Relaxed structures from a DFT study of atomic H adsorbed on Al/Sc-terminated Al3Sc(111) precovered with 4.3 N(CH3)2 per nm²

They can include metastable forms and reference structures, such as a clean host or a free molecule. Learned potentials proposed many of the starting structures, and made any amorphous part.

A slab (Al48C10H31N5Sc16), relaxed in rev-vdW-DF2 with the first 32 atoms held:
110
Lattice="11.5808 0 0 -5.7904 10.0292 0 0 0 25" pbc="T T F"
Sc 0 0 6
Al 2.895 0 6
Sc 5.79 0 6
Al 8.686 0 6
Al -1.448 2.507 6
Al 1.448 2.507 6
Al 4.343 2.507 6
Al 7.238 2.507 6
Sc -2.895 5.015 6
Al 0 5.015 6
Sc 2.895 5.015 6
Al 5.79 5.015 6
Al -4.343 7.522 6
Al -1.448 7.522 6
Al 1.448 7.522 6
Al 4.343 7.522 6
Al 1.448 0.836 8.364
Al 4.343 0.836 8.364
Al 7.238 0.836 8.364
Al 10.133 0.836 8.364
Sc 0 3.343 8.364
Al 2.895 3.343 8.364
Sc 5.79 3.343 8.364
Al 8.686 3.343 8.364
Al -1.448 5.85 8.364
Al 1.448 5.85 8.364
Al 4.343 5.85 8.364
Al 7.238 5.85 8.364
Sc -2.895 8.358 8.364
Al 0 8.358 8.364
Sc 2.895 8.358 8.364
Al 5.79 8.358 8.364
Al 0.034 1.713 10.737
Sc 8.742 1.733 10.686
Al 4.316 4.192 10.736
Sc 0.079 6.733 10.702
Al 2.93 6.684 10.735
Al -4.333 9.181 10.694
Al -1.405 9.205 10.74
Al 4.343 9.208 10.742
Sc 2.906 1.667 10.768
Al 5.781 1.683 10.819
Al -1.413 4.211 10.836
Al 1.486 4.197 10.785
Al 7.277 4.203 10.751
Al -2.876 6.675 10.799
Sc 5.807 6.694 10.778
Al 1.481 9.237 10.861
Al 7.169 2.514 12.936
Al -1.483 7.521 12.921
Al 8.764 0.101 13.007
Al 5.709 4.856 12.967
Al 0.043 5.033 12.987
Al -2.98 9.86 12.973
Sc -5.775 10.014 13.038
Al 4.262 7.605 13.09
Al 1.397 2.513 13.16
Al -1.327 2.53 13.418
Al 4.248 2.481 13.375
Al -4.344 7.525 13.354
Al 1.563 7.645 13.356
Sc 5.755 0.012 13.476
Sc 2.885 5.04 13.454
Sc 8.666 4.997 13.482
H 5.646 8.312 14.135
N 4.761 1.48 15.025
N 9.515 3.466 15.025
N 7.699 6.505 14.999
N 0.879 8.506 15.009
H 3.144 0.091 15.277
H 8.012 1.992 15.296
H 5.925 5.324 15.275
H -0.541 6.955 15.286
H 2.458 9.911 15.344
H 6.181 3.013 15.403
H -0.397 4.753 15.398
H -2.365 7.942 15.369
N 2.819 5.075 15.539
H 1.674 3.315 15.818
H 3.932 6.852 15.833
C 3.775 0.775 15.865
C 8.733 2.571 15.887
C -1.115 4.117 15.938
C 6.667 5.902 15.851
C -3.112 7.359 15.917
C 0.136 7.584 15.88
C 1.784 9.246 15.905
C 5.478 2.375 15.951
H 3.096 1.475 16.383
H 9.395 1.856 16.418
C 2.161 4.111 16.4
C 3.465 6.039 16.407
H 6.117 6.681 16.41
H 0.823 6.912 16.425
H -3.782 8.072 16.442
H 4.773 3.036 16.487
H -0.534 3.366 16.504
H 2.422 8.568 16.499
H 4.292 0.174 16.638
H 7.122 5.219 16.595
H -0.464 8.136 16.628
H 1.202 9.865 16.614
H 6.041 1.798 16.709
H 8.176 3.141 16.654
H -1.652 4.746 16.674
H -2.596 6.758 16.689
H 1.393 4.597 17.041
H 4.247 5.559 17.035
H 2.879 3.635 17.102
H 2.744 6.491 17.122

A slab (Al48C10H31N5Sc16), relaxed in rev-vdW-DF2 with the first 32 atoms held:
110
Lattice="11.5808 0 0 -5.7904 10.0292 0 0 0 25" pbc="T T F"
Sc 0 0 6
Al 2.895 0 6
Sc 5.79 0 6
Al 8.686 0 6
Al -1.448 2.507 6
Al 1.448 2.507 6
Al 4.343 2.507 6
Al 7.238 2.507 6
Sc -2.895 5.015 6
Al 0 5.015 6
Sc 2.895 5.015 6
Al 5.79 5.015 6
Al -4.343 7.522 6
Al -1.448 7.522 6
Al 1.448 7.522 6
Al 4.343 7.522 6
Al 1.448 0.836 8.364
Al 4.343 0.836 8.364
Al 7.238 0.836 8.364
Al 10.133 0.836 8.364
Sc 0 3.343 8.364
Al 2.895 3.343 8.364
Sc 5.79 3.343 8.364
Al 8.686 3.343 8.364
Al -1.448 5.85 8.364
Al 1.448 5.85 8.364
Al 4.343 5.85 8.364
Al 7.238 5.85 8.364
Sc -2.895 8.358 8.364
Al 0 8.358 8.364
Sc 2.895 8.358 8.364
Al 5.79 8.358 8.364
Al 0.03 1.735 10.735
Sc 8.741 1.721 10.685
Al 4.318 4.185 10.73
Al 7.276 4.191 10.745
Sc 0.073 6.739 10.698
Al -4.34 9.178 10.679
Al -1.392 9.223 10.707
Al 4.337 9.196 10.726
Sc 2.902 1.659 10.776
Al 5.783 1.681 10.812
Al 1.508 4.208 10.771
Al -2.893 6.683 10.836
Al 2.936 6.702 10.796
Sc 5.801 6.681 10.789
Al -1.409 4.214 10.861
Al 1.478 9.229 10.857
Al 7.17 2.484 12.935
Al -1.481 7.535 12.922
Sc 0.008 0.009 12.989
Al 8.777 0.068 13.004
Al 5.705 4.79 12.974
Al 0.055 5.043 12.994
Al -3.007 9.822 12.979
Al 4.301 7.628 13.148
Al 1.377 2.514 13.151
Al 4.23 2.449 13.377
Al -1.352 2.506 13.408
Sc 8.641 4.989 13.437
Al 7.108 7.527 13.421
Al 1.546 7.62 13.354
Sc 2.887 5.027 13.5
Sc -0.043 10.012 13.479
H -1.299 5.987 13.932
N 4.749 1.454 15.025
N 9.549 3.461 15.015
N 7.694 6.479 14.996
N 0.904 8.518 15.02
H 3.144 0.049 15.279
H 7.976 2.064 15.277
H 5.916 5.321 15.299
H -2.325 7.878 15.34
H 2.39 10.028 15.313
H 6.154 3.002 15.401
H -0.256 4.598 15.402
H -0.461 6.922 15.367
N 2.861 5.05 15.58
H 1.731 3.278 15.843
C 3.778 0.732 15.866
C 8.728 2.598 15.871
C -1.025 4.018 15.931
C 6.689 5.862 15.869
H 3.979 6.822 15.876
C -3.061 7.29 15.902
C 0.204 7.589 15.923
C 1.822 9.277 15.882
C 5.474 2.342 15.952
H 3.098 1.421 16.399
H 9.353 1.842 16.393
C 2.203 4.078 16.431
H 2.563 8.627 16.383
H 4.771 2.982 16.515
H -0.51 3.211 16.487
C 3.506 6.012 16.45
H 6.178 6.628 16.481
H 0.923 6.955 16.474
H -3.69 8.001 16.477
H 4.307 0.126 16.628
H 8.201 3.185 16.647
H 7.162 5.143 16.566
H -2.522 6.655 16.628
H 6.061 1.76 16.686
H -1.503 4.682 16.677
H -0.397 8.139 16.672
H 1.253 9.809 16.669
H 2.919 3.607 17.14
H 1.422 4.554 17.064
H 4.283 5.529 17.08
H 2.785 6.47 17.162

A slab (Al48C10H31N5Sc16), relaxed in rev-vdW-DF2 with the first 32 atoms held:
110
Lattice="11.5808 0 0 -5.7904 10.0292 0 0 0 25" pbc="T T F"
Sc 0 0 6
Al 2.895 0 6
Sc 5.79 0 6
Al 8.686 0 6
Al -1.448 2.507 6
Al 1.448 2.507 6
Al 4.343 2.507 6
Al 7.238 2.507 6
Sc -2.895 5.015 6
Al 0 5.015 6
Sc 2.895 5.015 6
Al 5.79 5.015 6
Al -4.343 7.522 6
Al -1.448 7.522 6
Al 1.448 7.522 6
Al 4.343 7.522 6
Al 1.448 0.836 8.364
Al 4.343 0.836 8.364
Al 7.238 0.836 8.364
Al 10.133 0.836 8.364
Sc 0 3.343 8.364
Al 2.895 3.343 8.364
Sc 5.79 3.343 8.364
Al 8.686 3.343 8.364
Al -1.448 5.85 8.364
Al 1.448 5.85 8.364
Al 4.343 5.85 8.364
Al 7.238 5.85 8.364
Sc -2.895 8.358 8.364
Al 0 8.358 8.364
Sc 2.895 8.358 8.364
Al 5.79 8.358 8.364
Sc 5.832 6.728 10.623
Sc 2.965 1.714 10.738
Al -1.472 4.188 10.718
Al 1.499 4.191 10.735
Al 1.397 9.207 10.714
Al 4.364 9.183 10.727
Al 0.001 1.708 10.783
Al 5.831 1.704 10.792
Sc 8.704 1.662 10.782
Al 4.371 4.216 10.838
Al 7.276 4.205 10.779
Al -2.863 6.715 10.758
Sc 0.013 6.667 10.81
Al 2.884 6.687 10.827
Al -4.301 9.232 10.765
Al -1.446 9.208 10.805
Al 5.821 5.117 12.947
Al 2.791 9.816 12.936
Al 1.43 2.517 12.953
Al -0.079 4.772 12.993
Al 4.362 7.518 12.993
Al -4.326 7.633 13.048
Al 2.821 0.01 13.144
Al 7.205 2.609 13.126
Al -1.52 7.61 13.111
Sc 11.502 0.048 13.186
Sc 5.743 0.033 13.45
Al 10.032 2.477 13.4
Al 4.489 2.66 13.359
Sc -2.922 5.098 13.422
Al 1.375 7.517 13.414
Sc 2.865 5.02 13.485
H 5.731 8.244 14.076
N 10.625 1.354 14.938
N 3.845 3.557 15.011
N 1.891 6.478 15.026
H 8.861 0.166 15.225
H 2.582 1.878 15.349
H -0.028 5.525 15.257
H 0.6 2.74 15.352
H 5.184 5.206 15.352
N 5.556 0.029 15.516
N -3.122 5.426 15.459
H 3.669 7.589 15.458
H -3.884 7.395 15.655
H -1.684 8.529 15.716
C 9.686 0.619 15.798
H 6.979 1.563 15.832
H 9.199 3.473 15.778
C -0.015 1.994 15.872
C 3.159 2.621 15.916
C 4.803 4.301 15.856
C 0.803 5.93 15.861
C 2.778 7.193 15.967
H 5.679 3.687 16.134
H 0.655 1.247 16.338
C 8.827 4.338 16.348
C -3.644 6.51 16.266
C -1.107 9.231 16.332
H 4.417 9.832 16.335
C 6.374 0.839 16.399
H 2.248 8.04 16.446
H 3.888 2.066 16.531
H 1.178 5.115 16.509
H 0.369 6.71 16.515
H 9.234 1.283 16.559
H 2.475 3.154 16.604
H -0.554 2.514 16.687
H 4.303 4.627 16.786
H 7.009 6.21 16.802
H 3.12 6.514 16.768
H -1.829 9.845 16.914
H 7.064 0.212 17.005
H 7.961 3.991 16.956
H -2.918 6.824 17.047
H 5.758 1.409 17.128
H -1.96 4.645 17.065
H -0.528 8.643 17.076

A slab (Al48C10H31N5Sc16), relaxed in rev-vdW-DF2 with the first 32 atoms held:
110
Lattice="11.5808 0 0 -5.7904 10.0292 0 0 0 25" pbc="T T F"
Sc 0 0 6
Al 2.895 0 6
Sc 5.79 0 6
Al 8.686 0 6
Al -1.448 2.507 6
Al 1.448 2.507 6
Al 4.343 2.507 6
Al 7.238 2.507 6
Sc -2.895 5.015 6
Al 0 5.015 6
Sc 2.895 5.015 6
Al 5.79 5.015 6
Al -4.343 7.522 6
Al -1.448 7.522 6
Al 1.448 7.522 6
Al 4.343 7.522 6
Al 1.448 0.836 8.364
Al 4.343 0.836 8.364
Al 7.238 0.836 8.364
Al 10.133 0.836 8.364
Sc 0 3.343 8.364
Al 2.895 3.343 8.364
Sc 5.79 3.343 8.364
Al 8.686 3.343 8.364
Al -1.448 5.85 8.364
Al 1.448 5.85 8.364
Al 4.343 5.85 8.364
Al 7.238 5.85 8.364
Sc -2.895 8.358 8.364
Al 0 8.358 8.364
Sc 2.895 8.358 8.364
Al 5.79 8.358 8.364
Sc 8.763 1.723 10.703
Al 1.465 4.194 10.733
Al 4.346 4.168 10.694
Al 7.301 4.183 10.719
Sc 0.058 6.737 10.68
Al 2.935 6.745 10.748
Al -4.374 9.195 10.74
Al -1.416 9.199 10.748
Al 0.05 1.693 10.784
Sc 2.904 1.663 10.777
Al 5.784 1.661 10.813
Al -2.905 6.68 10.808
Sc 5.804 6.674 10.773
Al 1.474 9.226 10.843
Al 4.388 9.231 10.766
Al -1.405 4.214 10.856
Al 7.181 2.478 12.931
Al -1.517 7.493 12.924
Al 8.716 0.026 12.989
Al 5.689 4.794 12.973
Sc 2.926 5.034 13.029
Al 0.089 5.089 13.007
Al -2.978 9.815 12.971
Al 4.27 7.538 13.143
Al 1.421 2.604 13.16
Al -1.312 2.612 13.342
Al 4.219 2.475 13.418
Al 7.132 7.45 13.371
Al 1.526 7.556 13.383
Sc 8.638 4.997 13.468
Sc -0.048 10.003 13.484
Sc 5.78 10.025 13.464
H 4.437 5.846 14.027
N 4.793 1.442 15.027
N 9.551 3.462 14.992
N 7.677 6.464 15.025
N 0.818 8.474 15.015
H 3.028 0.255 15.313
H 8.159 1.884 15.272
H 6.186 4.947 15.279
H -0.534 4.951 15.333
H -0.705 7.022 15.285
H 6.324 2.864 15.382
H -2.53 8.034 15.409
H 2.516 9.722 15.389
N 11.506 0.002 15.549
H 4.581 8.262 15.809
C 3.777 0.823 15.888
H 1.038 1.777 15.859
C 5.576 2.29 15.938
C 8.834 2.519 15.863
C -1.134 4.214 15.887
C 6.72 5.715 15.858
C 0.037 7.577 15.874
C 1.793 9.09 15.925
C -3.208 7.369 15.955
H 5.958 6.369 16.319
C 0.563 0.963 16.427
H 9.538 1.852 16.393
H -0.424 3.554 16.417
H 0.694 6.839 16.38
C 5.062 9.055 16.399
H 3.235 1.592 16.469
H 4.918 3.007 16.472
H -3.928 8.002 16.506
H 2.367 8.316 16.469
H 4.247 0.13 16.614
H 8.236 3.055 16.623
H -1.725 4.758 16.649
H 6.098 1.683 16.702
H 7.255 5.193 16.675
H -2.621 6.8 16.701
H -0.498 8.141 16.661
H 1.28 9.715 16.681
H 4.289 9.529 17.042
H 1.338 0.481 17.062
H -0.165 1.414 17.136
H 5.78 8.575 17.099

A slab (Al48C10H31N5Sc16), relaxed in rev-vdW-DF2 with the first 32 atoms held:
110
Lattice="11.5808 0 0 -5.7904 10.0292 0 0 0 25" pbc="T T F"
Sc 0 0 6
Al 2.895 0 6
Sc 5.79 0 6
Al 8.686 0 6
Al -1.448 2.507 6
Al 1.448 2.507 6
Al 4.343 2.507 6
Al 7.238 2.507 6
Sc -2.895 5.015 6
Al 0 5.015 6
Sc 2.895 5.015 6
Al 5.79 5.015 6
Al -4.343 7.522 6
Al -1.448 7.522 6
Al 1.448 7.522 6
Al 4.343 7.522 6
Al 1.448 0.836 8.364
Al 4.343 0.836 8.364
Al 7.238 0.836 8.364
Al 10.133 0.836 8.364
Sc 0 3.343 8.364
Al 2.895 3.343 8.364
Sc 5.79 3.343 8.364
Al 8.686 3.343 8.364
Al -1.448 5.85 8.364
Al 1.448 5.85 8.364
Al 4.343 5.85 8.364
Al 7.238 5.85 8.364
Sc -2.895 8.358 8.364
Al 0 8.358 8.364
Sc 2.895 8.358 8.364
Al 5.79 8.358 8.364
Al -0.003 1.644 10.694
Al 5.817 1.635 10.708
Al 1.405 4.149 10.748
Al -1.497 4.22 10.716
Al 4.35 4.207 10.717
Al 2.828 6.664 10.705
Sc 5.768 6.721 10.688
Sc 2.909 1.703 10.763
Sc 8.684 1.69 10.805
Sc -0.061 6.729 10.763
Al -4.362 9.193 10.801
Al -1.478 9.22 10.767
Al 1.414 9.193 10.771
Al 4.269 9.191 10.767
Al 7.223 4.186 10.876
Al -2.926 6.7 10.867
Al 4.59 2.54 12.941
Al -0.021 4.951 12.909
Al 4.146 7.398 12.931
Al -1.252 2.563 12.952
Al 5.732 5.057 13.034
Al -2.902 9.97 13.039
Al 1.482 7.486 13.123
Al 2.866 9.966 13.13
Sc 2.827 4.877 13.168
Sc 5.695 9.962 13.207
Al 1.459 2.405 13.276
Al 7.15 7.59 13.258
Al 7.302 2.455 13.404
Al -1.617 7.569 13.367
Sc 0.021 9.981 13.435
Sc 8.69 5.002 13.49
H 9.835 0.176 14.35
N 6.151 8.407 14.846
N 2.105 3.395 14.884
N 7.879 3.423 15.045
N -1.816 6.427 15.001
H 0.945 0.464 15.056
H 4.019 2.454 15.162
H 5.091 6.597 15.236
H 9.802 2.497 15.269
H 0.121 4.042 15.299
H 0.294 6.348 15.309
H 7.662 6.285 15.372
H 5.921 4.168 15.454
N 0.18 9.792 15.504
C 3.177 2.868 15.741
C 5.377 7.534 15.741
H 2.232 9.319 15.738
C -5.004 9.55 15.653
H 3.918 0.16 15.773
C 1.023 3.712 15.829
C 8.942 2.826 15.876
C -0.64 6.443 15.882
C -2.976 6.557 15.888
C 6.764 3.688 15.975
H 4.447 8.031 16.082
H -4.026 9.402 16.151
H -3.105 7.585 16.275
C 1.326 9.482 16.339
C 4.834 0.025 16.366
H 8.578 1.943 16.432
H 2.801 2.061 16.4
H 6.395 2.747 16.428
H 0.752 2.823 16.437
H 3.584 3.665 16.394
H -0.592 7.39 16.444
H 5.819 9.789 16.42
H 1.335 4.509 16.529
H 9.317 3.56 16.615
H -0.691 5.618 16.615
H 5.968 7.263 16.638
H 7.084 4.352 16.799
H -2.866 5.88 16.754
H 4.982 0.937 16.986
H 1.156 8.569 16.951
H 7.326 0.272 17.062
H -1.137 9.223 17.084

A slab (Al48C10H31N5Sc16), relaxed in rev-vdW-DF2 with the first 32 atoms held:
110
Lattice="11.5808 0 0 -5.7904 10.0292 0 0 0 25" pbc="T T F"
Sc 0 0 6
Al 2.895 0 6
Sc 5.79 0 6
Al 8.686 0 6
Al -1.448 2.507 6
Al 1.448 2.507 6
Al 4.343 2.507 6
Al 7.238 2.507 6
Sc -2.895 5.015 6
Al 0 5.015 6
Sc 2.895 5.015 6
Al 5.79 5.015 6
Al -4.343 7.522 6
Al -1.448 7.522 6
Al 1.448 7.522 6
Al 4.343 7.522 6
Al 1.448 0.836 8.364
Al 4.343 0.836 8.364
Al 7.238 0.836 8.364
Al 10.133 0.836 8.364
Sc 0 3.343 8.364
Al 2.895 3.343 8.364
Sc 5.79 3.343 8.364
Al 8.686 3.343 8.364
Al -1.448 5.85 8.364
Al 1.448 5.85 8.364
Al 4.343 5.85 8.364
Al 7.238 5.85 8.364
Sc -2.895 8.358 8.364
Al 0 8.358 8.364
Sc 2.895 8.358 8.364
Al 5.79 8.358 8.364
Al 0.032 1.729 10.729
Sc 8.738 1.732 10.684
Al 4.321 4.19 10.743
Sc 0.07 6.738 10.711
Al -4.318 9.172 10.692
Al -1.38 9.201 10.691
Al 4.343 9.212 10.726
Sc 2.899 1.663 10.781
Al 5.776 1.672 10.808
Al -1.412 4.208 10.839
Al 1.488 4.209 10.787
Al 7.272 4.197 10.75
Al -2.884 6.667 10.782
Al 2.941 6.709 10.786
Sc 5.807 6.699 10.804
Al 1.491 9.235 10.849
Al 7.166 2.482 12.933
Al -1.523 7.512 12.919
Al -2.926 9.858 12.931
Al 8.779 0.089 13.006
Al 5.715 4.792 12.983
Al 0.037 5.046 12.99
Sc -5.748 10.022 13.002
Al 1.379 2.544 13.141
Al 4.267 7.656 13.146
Al 1.551 7.631 13.334
Al -1.33 2.528 13.406
Al 4.237 2.46 13.38
Al 7.003 7.391 13.442
Sc 2.891 5.037 13.475
Sc 8.642 4.989 13.487
Sc -0.049 10.023 13.453
H -4.243 9.163 14.031
N 4.739 1.466 15.026
N 9.495 3.446 15.018
N 0.862 8.494 14.987
N 7.67 6.477 15.053
H 3.058 0.153 15.265
H 8.027 1.94 15.291
H -0.593 6.973 15.26
H 2.458 9.875 15.334
H 6.203 2.952 15.41
H -0.442 4.768 15.389
H 5.987 5.192 15.386
H -2.455 7.991 15.356
N 2.828 5.063 15.555
H 1.654 3.32 15.817
C 3.738 0.779 15.86
C 8.748 2.522 15.879
C -1.146 4.117 15.929
C 6.731 5.78 15.946
H 3.988 6.81 15.858
C -3.158 7.38 15.935
C 0.106 7.578 15.853
C 1.774 9.217 15.889
C 5.48 2.336 15.955
H 3.111 1.493 16.424
H 9.435 1.81 16.383
C 2.146 4.108 16.406
C 3.481 6.017 16.428
H 0.783 6.883 16.384
H 4.793 3.018 16.491
H -0.548 3.378 16.494
H -3.844 8.063 16.477
H 2.402 8.527 16.48
H 4.238 0.12 16.597
H 7.273 5.094 16.625
H 6.181 6.502 16.576
H -0.473 8.136 16.613
H 1.199 9.839 16.6
H 6.023 1.742 16.714
H 8.195 3.065 16.668
H -1.694 4.736 16.666
H -2.586 6.814 16.693
H 1.377 4.603 17.038
H 2.85 3.621 17.115
H 4.232 5.52 17.079
H 2.756 6.497 17.121
